Calculated properties

We ran PET-MAD scaled to r²SCAN, in a cluster expansion on structures that the potential relaxed and DFT didn't on CuZrSi (space group P4/nmm, #129) (pair: Cu Si) (remark: or higher) and found that its disordering temperature by a learned potential's cluster expansion, scaled to DFT is 4000 K and its temperature of full disorder by a learned potential's cluster expansion, scaled to DFT is 4000 K.

When Sn$_2$Pt$_3$Li (space group P6/mmm, #191) (pair: Li Sn) is calculated with PET-MAD scaled to r²SCAN, in a cluster expansion on structures that the potential relaxed and DFT didn't, the disordering temperature by a learned potential's cluster expansion, scaled to DFT is 1538 K, the temperature of full disorder by a learned potential's cluster expansion, scaled to DFT is 1555 K, the share of antisites at 1000 K by a learned potential's cluster expansion, scaled to DFT is 0.7 % and the ordering energy by a learned potential's cluster expansion, scaled to DFT is 45 meV per atom.

We ran PET-MAD scaled to r²SCAN+rVV10, in a cluster expansion on structures that the potential relaxed and DFT didn't on BiLaLiSb (space group P4/nmm, #129) (pair: Bi Sb) and found that its disordering temperature by a learned potential's cluster expansion, scaled to DFT is 867 K, its share of antisites at 1000 K by a learned potential's cluster expansion, scaled to DFT is 23 % and its ordering energy by a learned potential's cluster expansion, scaled to DFT is 26 meV per atom.

When Al$_2$NiLi (space group Fm$\bar{3}$m, #225) (pair: Li Ni) is calculated with PET-OMATPES scaled to r²SCAN, in a cluster expansion on structures that the potential relaxed and DFT didn't, the disordering temperature by a learned potential's cluster expansion, scaled to DFT is 3322 K, the temperature of full disorder by a learned potential's cluster expansion, scaled to DFT is 3624 K, the share of antisites at 1000 K by a learned potential's cluster expansion, scaled to DFT is 0.0 % and the ordering energy by a learned potential's cluster expansion, scaled to DFT is 90 meV per atom.

When WMg$_2$Ca$_2$Sb$_2$O$_{12}$ (space group C2/m, #12) (pair: Ca Mg) is calculated with PET-MAD scaled to r²SCAN, in a cluster expansion on structures that the potential relaxed and DFT didn't (remark: or higher), the disordering temperature by a learned potential's cluster expansion, scaled to DFT is 4000 K and the temperature of full disorder by a learned potential's cluster expansion, scaled to DFT is 4000 K.